DFT results

Chromium on a lattice site in diamond-cubic germanium (at the measured lattice, charge -1, spin 3/2, about C3v symmetry, nucleus: Cr with 4 Ge at 2.45 to 2.46 Å, part of the defect and with the most spin) was studied in HSE06 hybrid DFT (remark: transition-metal guests' couplings missed their lab check; may be spin-contaminated; sensitive to the k-mesh; the orbital term is left out, and may be large), where its ⁵³Cr principal hyperfine coupling constant (smallest in magnitude) equals 3.42 MHz, its ⁵³Cr principal hyperfine coupling constant (intermediate in magnitude) equals 14.5 MHz, its largest-magnitude principal value of the ⁵³Cr hyperfine tensor equals 14.5 MHz and its core contribution to the hyperfine constant A$_{iso}$(⁵³Cr) equals 66.2 MHz.